Computed values

At the TASK level, a near-interface Si dangling bond (three N neighbours) with an extra Br, SiO2 on Si3N4 (6.8 Å from interface 1 on the amorphous Si3N4 side) (remark: one site in one model; shallow levels aren't counted; a lower structure may be missing; the passivant doesn't stay bonded at the defect; the defect moves or rebonds away from this site; a nearby site is lower; a lower state of another sort isn't counted; its rebonding leaves an atom further out short of a bond) shows a preferred charge state for a Fermi level at the valence band top of amorphous Si3N4 of 2 e and an equilibrium defect charge in the n-type limit, EF = EC of amorphous Si3N4 of 0.00 e.